DFT results

formula, system, functional, remark, result
"MoOCl3* on Si-precovered Mo(110), 10.7 Si nm⁻²", periodic surface cell of 1.12 square nanometres, rev-vdW-DF2, this method missed its lab check on clean surfaces; the surface itself rearranges, adsorption energy (negative if bound) -2.39 eV
chd adsorbed on Ru(0001) precovered with 1.3 dmbd per nm², "1.59 nm² cell, chd: 1,3-cyclohexadiene, dmbd: 2,3-dimethylbutadiene", r²SCAN+rVV10//rev-vdW-DF2, the same calculation in rev-vdW-DF2 missed its lab check on clean surfaces, adsorption energy (negative if bound) -2.50 eV
SiMe3(NMe2) adsorbed on α-cristobalite SiO2(101) with 4.9 Cl per nm², "molecular adsorbate, areal density 0.61 nm⁻²", r²SCAN+rVV10, not checked against measurements, adsorption energy (negative if bound) -0.41 eV
CF3C(O)CCOH(ads) on Rh(100), -, RPBE//rev-vdW-DF2, the same calculation in rev-vdW-DF2 missed its lab check, "adsorption energy (negative if bound) -2.83 eV; formation energy (against H2O(g), CH4(g), HF(g) and H2(g)) 8.20 eV"
CO adsorbed on Al-terminated NiAl(100), -, optB88-vdW//rev-vdW-DF2, the same calculation in rev-vdW-DF2 missed its lab check, "adsorption energy (negative if bound) -1.85 eV; formation energy (against CH4(g), H2O(g) and H2(g)) 0.78 eV"